1. Ag2 C1 O3 (P21/m, no. 11): r2SCAN with HSE06 band edges EC − EF at the n-type dopability limit 0.55 eV
2. stannite ZnCu<sub>2</sub>SiTe<sub>4</sub>, terbium-for-copper substitution: r2SCAN+rVV10 with HSE06 band edges (remark: further charges may be stable; 4f levels left out) ε(+2/+1) − Ev 0.46 eV, Ec − ε(+2/+1) 0.57 eV, ε(+1/0) − Ev 0.56 eV, Ec − ε(+1/0) 0.47 eV
3. Cr1 Nb4 S8 (P63/mmc, no. 194), dilute Sn solute: r²SCAN (remark: it replaces Cr) solution energy E_sol at solute saturation 0.97 eV, ΔV 13.0 Å³ per solute atom
4. Co1 Ge1 Y1 (Pnma, no. 62), (001) surface, outermost layer Y, subsurface Ge: r²SCAN work function φ 2.68 eV
5. O3 Y2 (Ia-3, no. 206), migration of the W interstitial, bixbyite, +6 charge state: HSE06 (remark: In r2SCAN a form with the displaced host atom further from the guest, or the host further rearranged, lies up to 0.9 eV below the lowest compact form) migration barrier for 3D diffusion 1.98 eV
6. ThCr2Si2-type SmIr2Si2, dilute Ga solute: r²SCAN (remark: it replaces Si) solution energy E_sol at solute saturation 0.01 eV, ΔV 3.3 Å³ per solute atom
7. Al2 Ge1 N4 Zn1 (I-42m, no. 121), (101) surface, outermost layer half a plane of Zn, subsurface N, from the bulk band edges: HSE06 IP 6.56 eV
8. X2-Y2SiO5 (C2/c, no. 15), self-trapped electron: r²SCAN trapping energy 0.25 eV, level position below the CBM 1.36 eV, structural distortion energy ΔE_dist 1.11 eV
9. anorpiment (As2S3) (P-1), Cl on S's site, site 2i at 0.31 0.78 0.62: r2SCAN+rVV10 with HSE06 band edges number of unpaired electrons in the +1 charge state 0.00, number of unpaired electrons in the 0 charge state 1, number of unpaired electrons in the -1 charge state 0.00
10. As1 Cd2 P3 Si2 (C2, no. 5), (001) surface, outermost layer half a plane of As, subsurface Cd, from the bulk band edges: r²SCAN IP 4.94 eV
11. defect chalcopyrite CdAl2Te4 (I-4), Al vacancy, site 2b at 0 0 0.5: HSE06 (remark: further charges may be stable) ε(+3/+2) − Ev 0.31 eV, Ec − ε(+3/+2) 2.26 eV, ε(+2/0) − Ev 0.61 eV, Ec − ε(+2/0) 1.96 eV, ε(0/-1) − Ev 0.83 eV, Ec − ε(0/-1) 1.75 eV
12. Y0.25La0.75VO3 (P21/c, no. 14), random alloy: r2SCAN+U mean abs. μ_spin in V spheres 1.49 Bohr magnetons
13. F6 Pt1 Zn1 (R-3, no. 148), (0001) surface, outermost layer half a plane of Zn, subsurface 3 F: r²SCAN height of occupied surface states above the valence-band maximum (VBM) 1.13 eV, isotropic surface stress f (tensile positive) -1.2 N/m
14. pyrochlore Dy2Sn2O7, (311) surface, outermost layer half a plane of O, subsurface 2 Dy (out of Dy3Sn), 2 O, O, half a plane of O and O and, on the other side, outermost layer half a plane of O, subsurface DySn (out of Dy3Sn), half a plane of O and O: r²SCAN surface energy averaged over both terminations 2.00 J/m², mean tensile surface stress averaged over in-plane directions 0.4 N/m
15. Ga2 Mg1 S2 Se2 (R-3m, no. 166), Ga vacancy (V_Ga): r2SCAN+rVV10 with HSE06 band edges (remark: further charges may be stable) zero-phonon line for hole capture in charge state 0 1.40 eV, Franck–Condon relaxation energy on hole trapping by the 0 charge state 1.39 eV
16. B1 Mg1 (R-3m, no. 166), (10-11) surface, outermost layer half a plane of Mg, subsurface Mg and, on the other side, outermost layer half a plane of Mg, subsurface B: r²SCAN surface energy averaged over both terminations 1.60 J/m², mean tensile surface stress averaged over in-plane directions 0.7 N/m
17. P1 Te2 Y3 (C2/m, no. 12), (10-1) surface, outermost layer Y, subsurface YPTe2: r2SCAN+rVV10 surface energy 0.72 J/m²
18. Bi2 O4 Pd1 (P4/ncc, no. 130), (111) surface, outermost layer half a plane of Bi, subsurface O, O, BiPdO, O, half a plane of Bi and O, from the bulk band edges: r²SCAN electron affinity χ 3.37 eV
19. B2 Ca1 Mn1 O6 (R-3, no. 148), (10-11) surface, outermost layer O, subsurface half a plane of Ca and B, from the bulk band edges: r2SCAN+U electron affinity χ 4.36 eV
20. Bi1 Ga1 Pt2 Zr2 (I-42d, no. 122), (112) surface, outermost layer Zr, subsurface Zr and Pt, from the bulk band edges: r²SCAN IP 3.52 eV
21. 2H-WSe2 (P63/mmc, no. 194), W vacancy (V_W): HSE06 ε(0/-1) − Ev 0.46 eV, Ec − ε(0/-1) 0.99 eV, ε(-1/-2) − Ev 0.92 eV, Ec − ε(-1/-2) 0.52 eV, ε(-2/-3) − Ev 1.39 eV, Ec − ε(-2/-3) 0.05 eV
22. In1 S1 Te1 (P21/c, no. 14), (010) surface, outermost layer InTe, subsurface 2 S, from the bulk band edges: HSE06 electron affinity χ 4.56 eV
23. sapphire (Al2O3), Ca on the Al site adjacent to La on the Al site (Ca_Al–La_Al): r²SCAN minimum computed energy of the pair at 3.85 Å relative to the pair at its shortest separation (total charge -1) 0.33 eV
24. Co1 Ho6 Te2 (P-62m, no. 189): r2SCAN+rVV10 volume 25.4 A^3/atom